Relaxed structures from a DFT study of these cases:
- N on Si's site with added H near the interface of Si2N2O on Si(001)
- N on Si's site near the interface of Si2N2O on Si(001)

They can include metastable forms and reference structures, such as a clean host or a free molecule. Learned potentials proposed many of the starting structures, and made any amorphous part.

A periodic cell (H8N51O25Si160, charge +1), relaxed in r2SCAN:
244
Lattice="11.5491 0 0 0 11.5491 0 -0.0578 0.2343 28.0609" pbc="T T T"
O 7.359 7.465 0.119
N 11.325 0.232 0.179
N 3.5 3.33 0.356
Si 9.488 3.914 0.711
Si 6.539 11.482 0.678
Si 1.381 0.334 0.899
Si 5.099 3.7 0.912
Si 5.892 7.63 0.868
Si 1.366 7.773 0.905
Si 9.699 0.105 0.988
Si 10.481 7.819 0.974
Si 2.077 4.027 1.132
Si 1.903 9.811 2.037
Si 5.82 1.819 2.102
Si 9.624 5.881 2.051
Si 5.966 9.645 2.1
Si 9.528 2.076 2.245
Si 5.585 5.71 2.173
Si 9.761 9.679 2.242
Si 1.931 5.988 2.349
Si 1.676 2.098 2.41
Si 7.648 5.825 3.408
Si 3.904 9.767 3.368
Si 3.814 1.932 3.475
Si 7.631 2.01 3.581
Si 11.478 5.785 3.559
Si 7.797 9.627 3.559
Si 0.094 9.757 3.604
Si 11.361 2.064 3.732
Si 3.831 5.938 3.673
Si 7.713 0.05 4.888
Si 3.841 0.059 4.867
Si 3.841 3.902 4.855
Si 7.681 3.972 4.872
Si 7.699 7.7 4.88
Si -0.01 7.763 4.884
Si 3.876 7.904 4.896
Si 11.517 0.093 4.99
Si 11.485 3.982 5.024
Si 5.776 0.081 6.226
Si 1.934 3.926 6.245
Si 5.759 3.969 6.223
Si 1.925 7.791 6.233
Si 1.933 0.092 6.263
Si 9.588 0.075 6.313
Si 9.553 3.998 6.304
Si 9.617 7.731 6.263
Si 5.793 7.808 6.26
Si 1.929 2.025 7.607
Si 5.785 2.039 7.564
Si 9.598 2.064 7.601
Si 1.941 5.855 7.595
Si 5.763 5.87 7.62
Si 1.899 9.708 7.6
Si 5.793 9.73 7.608
Si 9.594 9.664 7.606
Si 9.606 5.863 7.723
Si -0.019 2.061 8.935
Si 3.865 2.058 8.924
Si 3.846 9.716 8.926
Si 7.691 2.072 8.951
Si 0.049 5.824 9.019
Si 3.841 5.87 8.967
Si 7.701 9.709 8.98
Si 11.523 9.686 8.95
Si 7.651 5.855 9.058
Si 3.856 0.126 10.226
Si 7.789 0.141 10.242
Si 11.462 0.12 10.216
Si 3.841 3.957 10.332
Si 0.04 7.776 10.336
Si 3.842 7.802 10.294
Si 0.045 3.898 10.426
Si 7.659 3.908 10.441
Si 7.652 7.811 10.371
Si 5.857 0.138 11.487
Si 1.846 0.186 11.464
Si 9.64 7.748 11.639
Si 9.638 0.12 11.693
Si 5.705 7.821 11.714
Si 1.979 7.868 11.709
Si 2.008 3.923 11.816
Si 5.675 3.912 11.793
Si 9.638 3.883 11.763
Si 9.647 9.679 12.94
Si 1.955 9.93 12.893
Si 5.718 9.859 12.904
Si 5.502 1.877 13.031
Si 9.594 5.857 13.041
Si 2.201 1.876 13.077
Si 1.936 5.944 13.089
Si 5.742 5.891 13.104
Si 9.678 1.973 13.181
N 3.86 1.273 13.547
Si 3.844 11.013 13.852
Si 7.666 9.573 14.18
Si 0.055 9.868 14.256
Si 7.688 5.78 14.44
Si -0.029 5.996 14.383
Si 7.602 1.907 14.471
Si 3.853 6.091 14.497
Si 0.157 2.012 14.632
Si 0.006 8.017 15.631
Si 7.649 11.364 15.598
Si 7.617 7.748 15.7
Si 0.069 4.164 15.816
Si 7.802 3.868 15.85
Si 3.766 8.032 15.914
Si 11.463 11.511 15.928
Si 3.772 10.508 16.052
Si 3.874 4.606 16.32
Si 9.581 8.236 16.897
Si 5.941 10.57 16.974
Si 5.736 8.103 17.144
Si 1.787 7.857 17.172
Si 9.377 11.125 17.168
Si 5.934 3.682 17.258
Si 9.76 4.407 17.27
Si 1.769 10.997 17.308
Si 1.774 4.721 17.398
O 9.287 1.004 18.007
N 1.567 6.33 18.104
N 1.71 9.392 18.081
N 9.115 9.595 18.055
H 10.06 3.34 18.247
N 6.071 2.176 18.259
O 1.541 3.496 18.48
Si 9.777 6.587 18.459
O 5.374 7.202 18.491
N 1.97 0.638 18.564
Si 6.143 0.469 18.741
N 6.35 4.662 18.674
N 8.252 7.159 19.056
Si 1.742 2.186 19.409
Si 8.854 1.43 19.5
Si 6.649 3.214 19.531
Si 5.533 5.927 19.492
Si 8.291 8.843 19.489
N 4.846 11.177 19.614
Si 3.309 0.311 19.718
N 10.968 7.035 19.707
Si 1.06 6.559 19.767
Si 1.569 9.442 19.78
N 7.49 0.462 19.882
H 7.907 6.67 19.879
O 6.806 9.368 19.945
N 3.374 2.019 19.972
N 8.254 2.986 19.976
N 4.121 5.101 20.031
O 0.007 9.67 20.152
N 2.06 7.903 20.404
O 10.127 1.124 20.452
N 2.483 10.629 20.625
Si 4.117 3.37 20.691
N 1.331 5.282 20.807
Si 10.788 8.381 20.788
Si 5.504 9.984 20.768
N 0.808 2.457 20.922
O 5.711 3.067 20.862
O 6.301 6.445 20.884
N 9.168 8.746 20.982
Si 2.994 5.438 21.267
N 4.715 8.558 21.444
Si 7.486 0.32 21.605
Si 10.851 2.03 21.592
Si 8.445 3.247 21.694
O 10.058 3.465 21.782
Si 1.33 3.863 21.799
Si 3.064 8.104 21.844
N 3.047 3.841 21.891
N 6.017 11.12 21.997
H 7.71 4.427 22.128
Si 5.901 7.434 22.143
O 11.5 8.163 22.228
Si 2.413 10.765 22.304
N 8.705 10.96 22.352
N 8.037 1.755 22.497
N 3.044 6.551 22.539
Si 8.65 9.28 22.522
O 3.606 11.72 22.726
N 7.13 8.483 22.794
O 1.063 11.397 22.87
N 2.59 9.246 23.013
Si 5.125 0.31 23.23
N 10.749 1.402 23.222
Si 9.133 0.7 23.421
N 5.163 2.022 23.392
H 6.043 2.518 23.443
N 0.791 4.23 23.444
N 5.369 6.369 23.488
H 6.723 8.85 23.655
Si 11.08 8.062 23.788
Si 0.805 1.067 23.907
O 7.938 6.057 23.877
N 9.713 9.111 23.945
N 2.192 2.104 23.969
Si 3.767 5.952 24.014
N 10.522 6.484 23.96
Si 3.865 2.589 24.311
Si 11.306 5.082 24.428
N 3.483 4.295 24.455
Si 6.52 5.952 24.628
Si 1.878 3.658 24.681
Si 2.185 9.354 24.668
Si 9.198 5.926 24.838
N 5.395 11.336 24.825
N 0.868 8.211 24.873
N 8.509 11.554 24.917
N 9.86 4.333 25.018
H 1.779 10.691 24.976
H 5.195 10.393 25.132
O 6.547 4.443 25.22
Si 9.19 10.025 25.306
N 3.205 6.773 25.423
O 0.559 0.701 25.469
O 6.426 7.086 25.8
O 3.455 9.289 25.75
N 0.671 5.515 25.872
Si 1.508 6.97 25.887
N 4.121 2.06 25.977
Si 5.407 0.955 26.079
O 8.059 9.181 26.131
N 6.851 1.939 26.151
N 9.784 1.726 26.331
N 1.621 3.218 26.346
O 8.912 6.67 26.257
O 10.399 10.482 26.306
Si 8.247 0.971 26.375
Si 9.752 3.419 26.448
Si 10.969 0.469 26.556
Si 6.867 3.607 26.598
Si 7.694 7.689 26.619
Si 3.551 7.935 26.659
Si 2.937 2.422 27.15
Si 0.789 4.407 27.258
N 8.36 3.871 27.366
N 1.99 7.662 27.399
O 5.44 11.642 27.47
O 5.774 4.237 27.569
H 10.027 8.199 27.623
N 10.78 3.974 27.695
O 4.716 8.028 27.739
O 2.412 1.002 27.801
N 8.137 0.285 28.015

A periodic cell (H8N51O25Si160, charge +1), relaxed in r2SCAN:
244
Lattice="11.5491 0 0 0 11.5491 0 -0.0578 0.2343 28.0609" pbc="T T T"
O 7.354 7.483 0.1
N 11.322 0.233 0.168
N 3.495 3.328 0.368
Si 9.489 3.912 0.714
Si 6.536 11.48 0.667
Si 1.377 0.33 0.891
Si 5.096 3.694 0.925
Si 5.89 7.627 0.864
Si 1.362 7.762 0.913
Si 9.697 0.091 0.982
Si 10.475 7.796 0.997
Si 2.068 4.018 1.144
Si 5.811 1.798 2.105
Si 9.621 5.857 2.086
Si 5.964 9.633 2.106
Si 1.891 9.797 2.052
Si 9.524 2.054 2.246
Si 5.588 5.702 2.189
Si 9.754 9.663 2.254
Si 1.67 2.076 2.416
Si 1.92 5.973 2.373
Si 3.897 9.733 3.386
Si 3.806 1.891 3.485
Si 7.647 5.789 3.454
Si 7.625 1.963 3.59
Si 11.471 5.751 3.604
Si 7.79 9.591 3.58
Si 0.083 9.722 3.63
Si 11.355 2.014 3.742
Si 3.828 5.905 3.695
Si 3.834 3.853 4.872
Si 7.673 3.906 4.902
Si 7.694 7.67 4.93
Si 11.523 7.73 4.935
Si 3.867 7.865 4.93
Si 3.828 11.569 4.891
Si 7.702 11.556 4.917
Si 11.506 0.051 5.022
Si 11.475 3.917 5.053
Si 1.928 3.854 6.272
Si 5.745 3.897 6.253
Si 9.543 3.889 6.346
Si 1.917 7.742 6.28
Si 9.605 7.692 6.344
Si 5.778 7.76 6.309
Si 1.924 11.587 6.3
Si 5.76 11.576 6.261
Si 9.576 11.562 6.352
Si 5.762 1.972 7.618
Si 1.933 5.778 7.623
Si 5.744 5.793 7.649
Si 1.923 1.959 7.661
Si 9.583 1.958 7.694
Si 9.587 5.757 7.742
Si 9.581 9.642 7.705
Si 1.894 9.658 7.655
Si 5.774 9.684 7.664
Si -0.009 1.958 9.021
Si 3.849 1.973 9
Si 7.651 1.963 9.036
Si 0.028 5.711 9.029
Si 3.824 5.764 9.009
Si -0.011 9.652 9.04
Si 3.833 9.652 8.999
Si 7.635 5.742 9.076
Si 7.659 9.676 9.071
Si -0.005 7.666 10.313
Si 3.828 7.699 10.322
Si 3.843 11.6 10.34
Si 3.821 3.859 10.42
Si 7.656 7.705 10.355
Si 0.002 11.609 10.397
Si 7.666 11.63 10.429
Si 0.038 3.805 10.488
Si 7.624 3.805 10.504
Si 9.616 7.688 11.644
Si 1.96 0.099 11.738
Si 5.731 7.636 11.685
Si 1.907 7.682 11.665
Si 9.623 11.633 11.746
Si 9.616 3.846 11.803
Si 5.711 11.593 11.765
Si 5.646 3.744 11.895
Si 1.99 3.768 11.918
Si 9.63 9.624 12.945
Si 1.898 9.655 12.925
Si 5.712 9.586 12.953
Si 5.757 5.748 13.115
Si 1.89 5.819 13.105
Si 9.573 5.831 13.078
Si 9.671 1.951 13.216
Si 2.234 1.812 13.406
Si 5.429 1.802 13.365
Si 7.671 9.52 14.2
N 3.84 1.481 14.327
Si 3.78 9.632 14.271
Si 0.006 9.815 14.27
Si 11.489 5.976 14.412
Si 7.633 1.9 14.533
Si 3.834 5.823 14.453
Si 7.67 5.768 14.488
Si 0.113 2.001 14.716
Si 7.675 11.35 15.588
Si 3.794 11.592 15.577
Si 7.583 7.753 15.745
Si 11.511 8.004 15.67
Si 3.76 7.81 15.75
Si 7.825 3.872 15.898
Si 0.036 4.175 15.865
Si 11.43 11.48 15.943
Si 3.837 4.387 16.265
Si 5.782 10.805 16.803
Si 9.545 8.221 16.917
Si 1.833 7.932 17.087
Si 5.629 8.234 17.066
Si 9.366 11.121 17.174
Si 1.847 11.197 17.193
Si 5.937 3.713 17.252
Si 9.752 4.405 17.335
Si 1.759 4.752 17.38
N 1.962 9.535 17.941
O 9.289 1.02 17.988
N 9.095 9.593 18.05
N 1.646 6.395 18.054
N 6.072 2.246 18.271
H 10.102 3.339 18.296
O 5.315 7.314 18.434
N 1.977 0.731 18.547
O 1.524 3.573 18.506
Si 9.765 6.59 18.485
N 6.328 4.741 18.639
Si 6.145 0.536 18.702
N 8.253 7.164 19.104
Si 1.748 2.256 19.415
Si 5.507 6.026 19.434
Si 8.855 1.484 19.474
Si 6.648 3.304 19.524
Si 8.29 8.864 19.48
N 4.859 11.238 19.579
Si 3.328 0.387 19.694
Si 1.099 6.619 19.717
N 11 7.076 19.667
Si 1.663 9.517 19.657
N 7.494 0.509 19.85
H 7.92 6.692 19.94
O 6.806 9.414 19.905
N 3.387 2.09 19.966
N 8.25 3.044 19.959
N 4.111 5.175 19.991
O 0.073 9.684 19.967
N 2.101 7.973 20.333
O 10.132 1.194 20.428
N 2.5 10.696 20.587
Si 4.124 3.449 20.672
Si 10.839 8.457 20.714
Si 5.512 10.043 20.737
N 1.337 5.356 20.786
O 6.271 6.515 20.838
N 0.815 2.522 20.923
O 5.717 3.165 20.859
N 9.219 8.832 20.938
Si 2.999 5.51 21.241
N 4.724 8.626 21.424
Si 7.493 0.37 21.576
Si 10.854 2.091 21.58
Si 8.446 3.299 21.678
O 10.058 3.524 21.77
Si 1.337 3.936 21.785
Si 3.074 8.172 21.807
N 3.055 3.917 21.872
N 6.024 11.172 21.97
H 7.71 4.479 22.11
Si 5.901 7.489 22.117
O -0.024 8.261 22.177
Si 2.416 10.823 22.269
N 8.711 11.012 22.327
N 8.04 1.804 22.474
N 3.052 6.622 22.512
Si 8.677 9.33 22.484
O 3.612 0.227 22.691
N 7.159 8.518 22.747
O 1.067 11.456 22.837
N 2.594 9.305 22.981
Si 5.129 0.357 23.207
N 10.749 1.453 23.206
Si 9.134 0.747 23.404
N 5.167 2.068 23.381
H 6.047 2.563 23.436
N 0.803 4.287 23.431
N 5.375 6.416 23.465
H 6.78 8.858 23.633
Si 11.096 8.107 23.74
Si 0.807 1.115 23.89
O 7.937 6.086 23.855
N 10.53 6.527 23.921
N 9.726 9.153 23.911
N 2.196 2.153 23.955
Si 3.769 6.003 23.992
Si 3.87 2.631 24.304
N 3.491 4.341 24.439
Si 11.312 5.128 24.417
Si 6.52 5.988 24.612
Si 2.195 9.394 24.642
Si 1.885 3.706 24.671
Si 9.204 5.971 24.809
N 0.879 8.245 24.837
N 5.393 11.374 24.8
H 1.784 10.731 24.949
N 8.514 11.591 24.897
N 9.866 4.379 25.005
H 5.213 10.424 25.098
O 6.542 4.487 25.225
Si 9.197 10.059 25.279
N 3.202 6.812 25.407
O 0.558 0.743 25.451
O 3.451 9.321 25.741
O 6.429 7.132 25.775
N 0.668 5.553 25.867
Si 1.505 7.009 25.871
N 4.119 2.087 25.969
Si 5.408 0.98 26.067
N 6.851 1.966 26.144
O 8.07 9.214 26.11
O 8.915 6.711 26.228
N 9.784 1.76 26.324
N 1.629 3.26 26.336
O 10.407 10.512 26.277
Si 8.249 0.998 26.367
Si 9.752 3.457 26.435
Si 10.97 0.498 26.542
Si 6.865 3.635 26.596
Si 7.697 7.725 26.602
Si 3.545 7.966 26.653
Si 2.932 2.439 27.145
Si 0.791 4.438 27.257
N 8.36 3.9 27.359
N 1.981 7.689 27.392
O 5.444 11.652 27.451
O 5.769 4.237 27.58
H 10.018 8.174 27.645
N 10.78 4.001 27.688
O 4.709 8.03 27.737
O 2.396 1.016 27.784
N 8.137 0.289 28

A periodic cell (H8N51O25Si160, charge +1), relaxed in r2SCAN:
244
Lattice="11.5491 0 0 0 11.5491 0 -0.0578 0.2343 28.0609" pbc="T T T"
O 7.36 7.478 0.105
N 11.329 0.237 0.167
N 3.498 3.336 0.366
Si 9.494 3.918 0.723
Si 6.541 11.484 0.663
Si 1.385 0.335 0.889
Si 5.099 3.701 0.925
Si 5.895 7.628 0.866
Si 1.371 7.768 0.916
Si 9.703 0.099 0.982
Si 10.484 7.803 1.004
Si 2.073 4.029 1.148
Si 1.911 9.81 2.037
Si 5.816 1.804 2.099
Si 9.632 5.868 2.102
Si 5.974 9.642 2.097
Si 9.531 2.059 2.25
Si 5.592 5.708 2.191
Si 9.765 9.674 2.255
Si 1.677 2.083 2.414
Si 1.933 5.989 2.383
Si 3.913 9.754 3.38
Si 3.816 1.909 3.485
Si 7.644 5.807 3.459
Si 7.626 1.976 3.585
Si 11.486 5.787 3.626
Si 7.795 9.608 3.574
Si 0.11 9.749 3.611
Si 11.365 2.034 3.745
Si 3.844 5.927 3.706
Si 3.852 3.869 4.872
Si 7.675 3.918 4.896
Si 7.687 7.697 4.928
Si -0.005 7.792 4.943
Si 3.89 7.901 4.931
Si 3.846 11.587 4.89
Si 7.703 11.572 4.913
Si 11.526 0.064 5.016
Si 11.502 3.937 5.052
Si 5.77 0.052 6.274
Si 1.956 3.856 6.281
Si 5.756 3.914 6.263
Si 9.556 3.933 6.317
Si 1.95 7.775 6.286
Si 5.786 7.819 6.338
Si 9.601 7.777 6.321
Si 1.944 11.594 6.297
Si 9.587 11.585 6.329
Si 5.792 1.988 7.641
Si 9.629 1.991 7.635
Si 1.972 5.796 7.603
Si 5.769 5.831 7.633
Si 1.976 1.95 7.67
Si 9.642 5.835 7.664
Si 1.913 9.684 7.676
Si 5.758 9.747 7.73
Si 9.496 9.71 7.737
Si 0.018 1.948 8.982
Si 7.731 2.064 8.989
Si 0.059 5.708 8.983
Si 3.855 5.763 9.002
Si 7.713 5.923 8.977
Si 11.495 9.617 8.966
Si 3.888 1.937 9.053
Si 3.827 9.698 9.09
Si 7.588 9.877 9.217
Si 7.817 3.994 10.311
Si 3.812 7.689 10.318
Si 11.514 7.651 10.267
Si 11.456 11.548 10.28
Si 0.124 3.796 10.439
Si 3.897 3.846 10.408
Si 7.638 7.819 10.364
Si 3.774 11.621 10.512
Si 7.643 0.394 10.626
Si 5.903 3.797 11.635
Si 1.866 7.613 11.618
Si 9.611 7.698 11.628
Si 9.667 0.105 11.745
Si 5.704 7.685 11.683
Si 1.755 11.504 11.651
Si 9.72 3.859 11.761
Si 2.056 3.64 11.902
Si 6.475 1.653 12.487
Si 4.722 0.206 12.724
Si 1.85 9.534 12.931
Si 9.597 9.628 12.927
Si 1.853 5.731 13.026
Si 5.837 5.707 13.033
Si 9.604 5.827 13.053
Si 5.586 9.558 13.097
Si 9.903 1.955 13.201
Si 2.092 1.553 13.35
N 3.553 0.716 14.05
Si 3.839 5.611 14.247
Si 7.642 9.499 14.198
Si 11.512 9.763 14.268
Si 7.893 1.862 14.416
Si 11.507 5.935 14.405
Si 3.674 9.22 14.38
Si 7.702 5.747 14.462
Si 0.179 1.956 14.763
Si 3.641 11.249 15.576
Si 7.656 11.346 15.556
Si 7.61 7.717 15.737
Si -0.031 7.959 15.669
Si 7.835 3.828 15.83
Si 0.05 4.142 15.868
Si 3.777 7.43 15.914
Si 11.398 11.423 15.947
Si 3.875 4.707 16.323
Si 5.745 10.762 16.758
Si 9.558 8.18 16.934
Si 1.799 7.85 17.131
Si 5.663 8.169 17.083
Si 5.951 3.75 17.236
Si 1.795 11.099 17.207
Si 9.327 11.088 17.159
Si 9.745 4.375 17.31
Si 1.738 4.757 17.398
O 9.277 0.989 17.973
N 1.938 9.45 17.964
N 9.079 9.563 18.045
N 1.548 6.356 18.109
N 6.049 2.241 18.231
H 10.084 3.298 18.262
N 1.969 0.673 18.534
O 1.572 3.527 18.479
Si 9.754 6.56 18.511
O 5.359 7.31 18.49
N 6.362 4.731 18.644
Si 6.116 0.515 18.668
N 8.24 7.14 19.115
Si 1.748 2.209 19.4
Si 8.845 1.451 19.457
Si 6.647 3.272 19.502
Si 5.525 5.997 19.459
Si 8.279 8.841 19.484
N 4.847 11.197 19.555
Si 3.314 0.337 19.683
N 10.956 7.029 19.732
Si 1.647 9.462 19.678
N 7.467 0.492 19.826
Si 1.052 6.58 19.769
N 8.249 3.013 19.936
O 6.799 9.393 19.907
N 3.382 2.04 19.958
N 4.117 5.14 19.99
H 7.909 6.676 19.957
O 0.055 9.645 19.97
O 10.12 1.156 20.413
N 2.078 7.927 20.362
N 2.493 10.65 20.589
Si 4.121 3.403 20.661
Si 10.813 8.435 20.739
Si 5.499 10.017 20.729
O 5.716 3.121 20.835
N 1.333 5.306 20.804
N 0.812 2.482 20.909
O 6.275 6.478 20.87
N 9.197 8.819 20.949
Si 3 5.47 21.242
N 4.716 8.597 21.422
Si 7.474 0.355 21.56
Si 10.846 2.056 21.562
Si 8.444 3.279 21.654
O 10.057 3.494 21.744
Si 1.34 3.886 21.793
Si 3.068 8.137 21.819
N 3.059 3.872 21.867
N 6.005 11.158 21.955
H 7.715 4.466 22.08
Si 5.894 7.469 22.131
O -0.034 8.267 22.195
Si 2.409 10.791 22.273
N 8.687 11 22.324
N 8.028 1.79 22.455
N 3.052 6.583 22.514
Si 8.658 9.319 22.494
O 3.599 0.202 22.693
N 7.142 8.508 22.762
O 1.06 11.429 22.835
N 2.595 9.276 22.991
Si 5.118 0.341 23.201
N 10.74 1.429 23.191
Si 9.119 0.736 23.394
N 5.157 2.052 23.369
H 6.039 2.545 23.425
N 0.794 4.257 23.434
N 5.369 6.404 23.48
H 6.76 8.851 23.645
Si 11.087 8.105 23.755
Si 0.799 1.093 23.882
O 7.936 6.078 23.857
N 10.531 6.519 23.922
N 9.712 9.147 23.92
N 2.188 2.132 23.954
Si 3.765 5.982 23.999
Si 3.864 2.615 24.299
N 3.482 4.322 24.439
Si 11.311 5.117 24.414
Si 6.521 5.981 24.619
Si 1.877 3.684 24.676
Si 2.196 9.382 24.651
Si 9.204 5.965 24.811
N 5.394 11.368 24.796
N 0.872 8.243 24.852
H 1.798 10.726 24.945
N 8.509 11.591 24.896
N 9.863 4.373 25.009
H 5.223 10.418 25.1
O 6.545 4.48 25.228
Si 9.188 10.059 25.285
O 0.55 0.727 25.443
N 3.198 6.801 25.408
O 3.452 9.31 25.748
O 6.432 7.126 25.78
N 0.67 5.542 25.863
Si 1.503 7 25.875
N 4.12 2.081 25.966
Si 5.411 0.977 26.063
N 6.853 1.966 26.144
O 8.061 9.216 26.116
O 8.92 6.713 26.227
N 9.787 1.76 26.323
N 1.627 3.248 26.342
O 10.397 10.51 26.285
Si 8.252 1 26.367
Si 9.753 3.456 26.442
Si 10.969 0.495 26.543
Si 6.867 3.633 26.602
Si 7.698 7.723 26.605
Si 3.547 7.953 26.656
Si 2.938 2.439 27.147
Si 0.793 4.435 27.259
N 8.362 3.9 27.368
N 1.985 7.676 27.396
O 5.451 11.649 27.446
O 5.771 4.244 27.58
N 10.781 4.005 27.692
O 4.713 8.021 27.738
H 10.024 8.171 27.652
O 2.408 1.016 27.785
N 8.143 0.295 28

A periodic cell (H8N51O25Si160, charge +1), relaxed in r2SCAN:
244
Lattice="11.5491 0 0 0 11.5491 0 -0.0578 0.2343 28.0609" pbc="T T T"
O 7.354 7.472 0.097
N 11.333 0.226 0.17
N 3.509 3.33 0.367
Si 9.498 3.911 0.723
Si 6.548 11.483 0.676
Si 1.388 0.332 0.893
Si 5.109 3.698 0.929
Si 5.897 7.627 0.866
Si 1.376 7.767 0.908
Si 9.709 0.096 0.986
Si 10.488 7.806 0.997
Si 2.083 4.023 1.143
Si 1.913 9.806 2.043
Si 5.83 1.809 2.114
Si 9.638 5.869 2.09
Si 5.981 9.639 2.108
Si 5.604 5.71 2.199
Si 9.54 2.061 2.255
Si 9.774 9.673 2.26
Si 1.685 2.085 2.415
Si 1.94 5.983 2.37
Si 3.915 9.756 3.385
Si 3.822 1.917 3.49
Si 7.667 5.818 3.466
Si 7.643 1.988 3.601
Si 11.493 5.776 3.606
Si 7.808 9.613 3.585
Si 0.112 9.747 3.623
Si 11.375 2.042 3.748
Si 3.843 5.93 3.699
Si 3.849 0.046 4.891
Si 3.853 3.881 4.876
Si 7.699 3.936 4.912
Si 7.718 7.704 4.946
Si 0.014 7.764 4.931
Si 3.889 7.897 4.927
Si 7.725 11.58 4.924
Si -0.011 0.075 5.019
Si 11.503 3.948 5.055
Si 1.95 0.073 6.307
Si 5.779 0.061 6.262
Si 1.952 3.896 6.282
Si 5.766 3.94 6.255
Si 9.653 7.749 6.337
Si 1.95 7.786 6.29
Si 5.792 7.804 6.317
Si 9.61 11.594 6.349
Si 9.575 3.936 6.353
Si 5.786 2.011 7.611
Si 1.969 5.825 7.628
Si 1.949 1.999 7.664
Si 9.636 1.994 7.683
Si 5.759 5.838 7.652
Si 9.648 5.824 7.729
Si 1.928 9.703 7.671
Si 5.785 9.73 7.679
Si 9.64 9.69 7.722
Si 0.029 2.002 9.041
Si 3.876 2.025 9.001
Si 7.692 2.011 9
Si 0.074 5.778 9.042
Si 3.847 5.818 9.034
Si 7.684 5.855 9.029
Si 3.851 9.719 9.041
Si 0.044 9.717 9.081
Si 7.693 9.703 9.052
Si 0.032 7.723 10.345
Si 3.84 7.756 10.349
Si 3.854 0.14 10.382
Si 7.76 0.119 10.374
Si 3.837 3.895 10.432
Si 7.758 3.906 10.388
Si 7.66 7.767 10.387
Si 0.096 0.132 10.455
Si 0.1 3.863 10.487
Si 9.675 0.106 11.741
Si 5.788 3.949 11.738
Si 5.723 7.726 11.735
Si 9.634 7.733 11.651
Si 1.937 7.757 11.713
Si 5.786 11.613 11.706
Si 9.671 3.911 11.785
Si 2.032 0.229 11.887
Si 2.009 3.831 11.97
Si 6.168 2.003 12.931
Si 1.924 9.734 12.971
Si 5.704 9.68 13.018
Si 9.648 9.659 12.962
Si 5.743 5.817 13.15
Si 1.929 5.875 13.131
Si 9.581 5.875 13.084
Si 9.749 1.99 13.163
Si 2.116 1.991 13.648
Si 7.684 9.562 14.209
Si 0.014 9.831 14.298
Si 11.498 5.991 14.409
Si 3.768 9.804 14.366
Si 3.824 5.671 14.525
Si 7.671 5.803 14.492
Si 7.828 1.955 14.566
Si -0.003 2.039 14.756
N 3.333 1.967 15.062
Si 7.63 11.383 15.597
Si 3.757 7.784 15.702
Si -0.031 8 15.682
Si 3.632 0.219 15.814
Si 7.577 7.79 15.751
Si 7.792 3.917 15.925
Si 11.506 4.192 15.872
Si 3.679 3.619 15.95
Si 11.387 11.488 15.967
Si 5.723 10.832 16.809
Si 9.543 8.228 16.917
Si 5.59 8.224 17.048
Si 1.85 7.863 17.079
Si 5.826 3.555 17.176
Si 9.322 11.127 17.183
Si 9.705 4.424 17.347
Si 1.775 4.595 17.319
Si 1.78 11.142 17.264
O 9.261 1.028 17.993
N 1.695 6.28 18.01
N 1.931 9.468 17.956
N 9.079 9.594 18.053
N 6.074 2.163 18.26
H 10.061 3.349 18.295
O 5.289 7.288 18.407
O 1.438 3.497 18.508
N 6.195 4.666 18.54
Si 9.753 6.584 18.471
N 1.891 0.662 18.625
Si 6.137 0.478 18.726
N 8.24 7.152 19.089
Si 1.694 2.204 19.442
Si 5.448 5.976 19.382
Si 8.821 1.478 19.48
Si 6.603 3.276 19.474
Si 8.282 8.847 19.481
N 11.017 7.046 19.628
N 4.839 11.205 19.6
Si 3.299 0.344 19.713
Si 1.111 6.544 19.671
Si 1.659 9.455 19.669
N 7.487 0.471 19.864
H 7.882 6.67 19.91
O 6.795 9.387 19.91
N 3.351 2.054 19.957
N 8.202 3.038 19.951
N 4.062 5.143 19.98
O 0.075 9.648 19.992
N 2.102 7.906 20.321
O 10.1 1.191 20.432
N 2.51 10.624 20.604
Si 4.089 3.42 20.654
Si 10.845 8.406 20.709
Si 5.494 10.002 20.747
O 5.684 3.141 20.821
N 1.312 5.315 20.79
O 6.239 6.452 20.789
N 9.225 8.793 20.932
N 0.787 2.489 20.955
Si 2.973 5.476 21.246
N 4.718 8.575 21.42
Si 7.48 0.327 21.584
Si 10.817 2.078 21.594
Si 8.397 3.272 21.677
O 10.01 3.505 21.779
Si 1.321 3.903 21.796
Si 3.066 8.127 21.803
N 3.039 3.88 21.875
N 6.013 11.126 21.982
H 7.651 4.437 22.129
Si 5.899 7.428 22.082
O -0.028 8.205 22.177
Si 2.407 10.777 22.279
N 8.7 10.974 22.335
N 8.02 1.766 22.472
N 3.039 6.582 22.519
Si 8.678 9.288 22.477
N 7.161 8.46 22.717
O 3.599 11.732 22.712
O 1.057 11.422 22.837
N 2.588 9.258 22.983
Si 5.12 0.322 23.214
N 10.733 1.426 23.211
Si 9.12 0.716 23.405
N 5.159 2.035 23.371
H 6.04 2.528 23.423
N 0.794 4.257 23.444
N 5.376 6.372 23.449
H 6.772 8.788 23.603
Si 11.096 8.078 23.743
Si 0.799 1.085 23.885
O 7.941 6.06 23.858
N 10.529 6.501 23.935
N 9.725 9.125 23.912
N 2.19 2.121 23.96
Si 3.768 5.97 23.989
Si 3.867 2.603 24.298
N 3.487 4.312 24.439
Si 11.311 5.106 24.431
Si 6.52 5.965 24.605
Si 2.199 9.362 24.643
Si 1.883 3.673 24.673
Si 9.203 5.946 24.819
N 0.878 8.223 24.843
N 5.398 11.357 24.812
H 1.796 10.704 24.942
N 8.513 11.571 24.904
N 9.866 4.357 25.021
H 5.234 10.405 25.115
O 6.547 4.468 25.23
Si 9.198 10.037 25.279
O 0.557 0.712 25.447
N 3.208 6.786 25.408
O 3.46 9.297 25.737
O 6.424 7.116 25.764
N 0.667 5.538 25.879
Si 1.51 6.989 25.874
N 4.126 2.075 25.968
Si 5.414 0.969 26.073
N 6.859 1.954 26.15
O 8.066 9.195 26.107
O 8.909 6.69 26.236
N 9.791 1.741 26.33
N 1.632 3.242 26.343
O 10.403 10.491 26.284
Si 8.255 0.983 26.371
Si 9.759 3.436 26.45
Si 10.973 0.477 26.543
Si 6.873 3.623 26.603
Si 7.69 7.707 26.596
Si 3.555 7.943 26.65
Si 2.945 2.434 27.146
Si 0.797 4.425 27.262
N 8.368 3.883 27.373
N 1.991 7.675 27.392
O 5.451 11.652 27.464
O 5.783 4.24 27.587
H 10.021 8.179 27.648
N 10.788 3.985 27.701
O 4.713 8.021 27.742
O 2.412 1.013 27.791
N 8.147 0.286 28.01
